Calculated properties

| Compound | Symmetry | System | Method | Result |
|---|---|---|---|---|
| Sc2AlGaO6 | Cm | +2.4% biaxial strain in the (010) plane | GGA-PBE | energy relative to the unstrained cell 13.35 meV/atom; mean in-plane stress, positive in tension 7.953 GPa |
| InMo3Te3 | #176 | +2% uniaxial strain along [11-20] | GGA-PBE | energy relative to the unstrained cell 0.879 meV/atom; uniaxial stress, positive in tension 0.503 GPa |